Simulation summary

transition-state theory on optB88-vdW//r2SCAN+rVV10 gives the reaction C2F3O2* → C2F3O* + O* at a full inhibitor layer of CF3COOH (bound by CF3COOH → C2O2F3* + ½ H2; 5.6 per nm²) on bare TiN(100) surface (cell footprint 1.78 nm²) (remark: r2SCAN+rVV10 missed its lab check on layers' densities and losses; with estimated vibrations) a log10(k_f/s⁻¹) at 250 °C of -11.0.